[DFT (LDA)] Hf2C [P-3m1, trigonal]: modulus of rigidity = 73 GPa, Young's modulus = 189 GPa
[DFT (r2SCAN)] Mn4FeGa [C2/m, monoclinic]: modulus of rigidity = 70 GPa, Young's modulus = 170 GPa
[DFT (r2SCAN)] monazite-type BiPO4 [P21/c]: modulus of rigidity = 49 GPa, Young's modulus = 128 GPa
[DFT (r2SCAN)] NaZnGe [P21/c, monoclinic]: modulus of rigidity = 22 GPa, Young's modulus = 55 GPa
[DFT (r2SCAN)] Ti3SnO [Cmcm]: modulus of rigidity = 48 GPa, Young's modulus = 130 GPa
[DFT (r2SCAN)] Sr2GeS4 [P21/m]: modulus of rigidity = 15 GPa, Young's modulus = 39 GPa
[DFT (r2SCAN)] Ca3GeN [Pm-3m]: modulus of rigidity = 43 GPa, Young's modulus = 104 GPa
[DFT (r2SCAN)] zircon-type ScVO4 [I41/amd]: modulus of rigidity = 47 GPa, Young's modulus = 129 GPa
[r2SCAN+rVV10] Cs3SnTe3 [C2/c]: modulus of rigidity = 8 GPa, Young's modulus = 20 GPa
[DFT (r2SCAN)] Nd2TeS2 [P-3m1, trigonal]: modulus of rigidity = 24 GPa, Young's modulus = 65 GPa
[DFT (r2SCAN)] Zr3TiN4 [Cmmm]: modulus of rigidity = 163 GPa, Young's modulus = 406 GPa
[DFT (r2SCAN)] Zn8Se7S [F-43m, cubic]: modulus of rigidity = 31 GPa, Young's modulus = 80 GPa
[r2SCAN+rVV10] Y2Si3O3N4 [P21, monoclinic]: modulus of rigidity = 99 GPa, Young's modulus = 250 GPa
[DFT (r2SCAN)] Sc6Fe2In [Immm]: modulus of rigidity = 36 GPa, Young's modulus = 92 GPa
[DFT (r2SCAN)] Sr6ZrO8 [Fm-3m, cubic]: modulus of rigidity = 59 GPa, Young's modulus = 145 GPa
[r2SCAN+rVV10] Zn5Te4Se [Imm2, orthorhombic]: modulus of rigidity = 26 GPa, Young's modulus = 67 GPa
[DFT (r2SCAN)] CaLaCd4 [Imm2]: modulus of rigidity = 20 GPa, Young's modulus = 54 GPa
[DFT (r2SCAN)] KBaAu2Sb2 [P-3m1, trigonal]: modulus of rigidity = 19 GPa, Young's modulus = 50 GPa
[DFT (r2SCAN)] TaNb2Mo2 [Cmcm, orthorhombic]: modulus of rigidity = 59 GPa, Young's modulus = 163 GPa
[DFT (r2SCAN)] Zr3AsTe3 [P21/m, monoclinic]: modulus of rigidity = 37 GPa, Young's modulus = 92 GPa
[DFT (r2SCAN)] Ag16Ta15MoO48 [P1, triclinic]: modulus of rigidity = 73 GPa, Young's modulus = 193 GPa
[r2SCAN+rVV10] RuTeSe [P213]: modulus of rigidity = 93 GPa, Young's modulus = 227 GPa
[DFT (r2SCAN)] ZrCoSi3 [Cmmm, orthorhombic]: modulus of rigidity = 102 GPa, Young's modulus = 252 GPa
[DFT (r2SCAN)] PrTiN2 [R-3m]: modulus of rigidity = 119 GPa, Young's modulus = 297 GPa
[DFT (r2SCAN)] Ca7BeMo8O32 [P1, triclinic]: modulus of rigidity = 37 GPa, Young's modulus = 95 GPa
[r2SCAN+rVV10] alpha-lanthanum metaborate: modulus of rigidity = 58 GPa, Young's modulus = 152 GPa
[DFT (r2SCAN)] Sr3LaV3O10 [P4/mmm, tetragonal]: modulus of rigidity = 96 GPa, Young's modulus = 245 GPa
[r2SCAN+rVV10] Ti(CO3)2 [P21/c]: modulus of rigidity = 31 GPa, Young's modulus = 75 GPa
[DFT (r2SCAN)] Hf15HgC8N8 [P1, triclinic]: modulus of rigidity = 173 GPa, Young's modulus = 422 GPa
[r2SCAN+rVV10] TaMoTe4 [Pmn21, orthorhombic]: modulus of rigidity = 21 GPa, Young's modulus = 56 GPa
[DFT (r2SCAN)] BaY2PdO5 [P4/mbm, tetragonal]: modulus of rigidity = 69 GPa, Young's modulus = 180 GPa
[DFT (r2SCAN)] NbAu2 [P6/mmm, hexagonal]: modulus of rigidity = 70 GPa, Young's modulus = 187 GPa